Q: What does r2SCAN+rVV10 give for layered hexagonal (held flat) AlN with Mg on 25% of the cation sites and Hf on 25% of the cation sites, with the dopants filling whole columns along c (stress-free, Al24Mg12Hf12N48 cell)?
A: The average Bader charge of Al is 2.51 e, the average Bader charge of Mg is 1.71 e, the average Bader charge of Hf is 2.35 e and the average Bader charge of N is -2.27 e.

Q: What does r²SCAN give for a Ga vacancy near the interface between Al2O3 and As-terminated In0.5Ga0.5As(001) (2.4 Å into the In0.5Ga0.5As from interface 2, the lower As-terminated (001) face of In0.5Ga0.5As against Al2O3, at a site bonded to 4 As) (remark: one site in one model; the defect moves or rebonds away from this site; not converged with the cell's size; the same calculation in HSE06 missed its lab check)?
A: The effective correlation energy U for defect charge q = +2 is -1.41 eV, the effective correlation energy U for defect charge q = +1 is 1.87 eV, the effective correlation energy U for defect charge q = 0 is -0.49 eV, the effective correlation energy U for defect charge q = -1 is 0.79 eV and the effective correlation energy U for defect charge q = -2 is -0.61 eV.

Task: estimate the transition-state theory on HSE06-D3(BJ)//r2SCAN+rVV10 result for the reaction H2O(g) → OH* + H* (dissociative adsorption) at two neighbouring top atoms (bare C and bare C) on 4H-SiC(000-1), otherwise H-terminated (0.98 nm² cell) (remark: r2SCAN+rVV10 missed its lab check on barriers; a lower path may exist; a spin crossing wasn't calculated).
Answer: log10 of the number of barrier crossings per second per free site from the gas at 1 Torr, 1100 °C 1.7, log10 of the number of barrier crossings per second per free site from the gas at 1 Torr, 1350 °C 2.1 and log10 of the number of barrier crossings per second per free site from the gas at 1 Torr, 1600 °C 2.4

Q: What does r²SCAN give for one additional O atom incorporated in an amorphous Pd80Si20 matrix (in one cell, at the most stable site, with nearby atoms Si 1.66, Pd 2.23, Pd 2.27, Pd 2.44 Å away) (remark: a learned potential made the glass)?
A: The Bader charge on O is -1.30 e, the approximate partial volume of O is 8.1 Å3 and the maximum host-atom displacement (Pd atom) is 0.37 Å.

Task: estimate the r2SCAN+rVV10//rev-vdW-DF2 result for Zn(C2H5)2 adsorbed on Ru(0001) precovered with 4.9 C2H5 per nm² (1.02 nm² cell) (remark: the same calculation in rev-vdW-DF2 missed its lab check on clean surfaces; an adsorbed state may be short-lived; the layer has a lower arrangement that the search missed; the search may have missed a lower arrangement of the layer).
Answer: adsorption energy ΔE_ads (exothermic negative) -1.35 eV

Q: What does GGA-PBEsol give for the band of the Si-N stretch of NH bonded to two Si (mixed with the Si-F stretch of F bonded to Si; one mode per cell) on amorphous Si3N4 with 4.3 F and 4.3 NH per nm² (1.2 nm² cell) (remark: one small patch, and a learned potential made the glass)?
A: The bond length averaged over the stretching bonds is 1.699 Å.

Q: What does r2SCAN on HSE06 geometries give for Rh on Hf's site in monoclinic HfO2 in P21/c (charge 0, spin 1/2, about C1 symmetry, nucleus: O with 1 Rh at 2.09 Å and 3 Hf at 2.17 to 2.27 Å, 2.09 Å from the atom with the most spin)?
A: The ¹⁷O nuclear quadrupole coupling e²Qq/h is -4.07 MHz and the integrated spin magnetization in the atom's Voronoi volume is 0.049 electrons.

Task: estimate the r2SCAN with HSE06 band edges result for Ti_In in InAl3As4 in No. 215 (an ordered alloy) (remark: such peaks were too low in GaN; this method missed its lab check on levels).
Answer: emission peak energy for radiative electron capture in charge state +1 1.09 eV

Q: What does LAK on r2SCAN geometries give for zinc-blende SiC (3C, F-43m) containing 7.6×10²⁰ V atoms/cm³ in place of 1.56% of the Si atoms (periodic array of neutral dopants, at the undoped r2SCAN lattice, site symmetry -42m, no spin-orbit coupling) (remark: not checked against measurements; another form is close in energy, and other methods may prefer it)?
A: The band centre of the minority-spin V d states in the conduction band above the VBM is 3.42 eV, the bottom of the V d level in the conduction band in the minority-spin channel, referenced to the valence band maximum is 2.72 eV, the top of the minority-spin V d-derived conduction-band states, measured from the valence band maximum is 4.04 eV, the occupation of the minority-spin V d state in the CB is 0.0 % and the share on V of the minority-spin V d level in the conduction band is 57 %.

Task: estimate the HISS result for the Zr_Si-V_Si complex in quartz (silica) in No. 154 (net spin 0 μB at charge 0 and 1 μB at charge -1) (remark: this method missed its lab check).
Answer: transition level ε(0/1−) measured from the VBM 3.05 eV and transition level ε(0/1−) measured down from the CBM 5.92 eV

Task: estimate the HSE result for Na on Zn's site next to Na on Zn's site in wurtzite ZnO in P63mc (charge -1, spin 1/2, about Cs symmetry, nucleus: O with 2 Zn at 1.98 Å and 2 Na at 2.25 to 2.27 Å, with the most spin).
Answer: ¹⁷O Fermi contact term -45.5 MHz, ¹⁷O dipolar hyperfine coupling T (A∥ = a_iso + 2T) -127 MHz, ¹⁷O nuclear quadrupole coupling e²Qq/h -14.9 MHz, asymmetry parameter of the electric-field-gradient (EFG) tensor 0.32, integrated spin magnetization in the atom's Voronoi volume 0.869 electrons and site-projected net spin of s character (PAW sphere) 0.012 electrons

Q: What does r²SCAN give for an In atom (bonded to 5 O; to 6 O without the defect; 3.71 Å from the defect) at interstitial H (charge -1; as H on metal; nearest metals Ga at 1.6 Å, In at 2.3 Å, In at 2.9 Å, In at 3.5 Å and In at 3.6 Å) in indium gallium oxide (amorphous, 2 In per 1 Ga) (remark: not checked against measurements; a learned potential made the glass; usually not the lowest form at this charge; includes a lasting rearrangement of the glass; without the cell's charged background, about 0.2 eV higher per unit of positive charge; with the core hole its sign may differ)?
A: The In 1s XPS binding energy shift (initial-state approximation) referenced to the mean of all In sites in the defect-free film is -0.17 eV and the In 1s binding energy shift without final-state effects, relative to the same atom in the absence of the defect is 0.12 eV.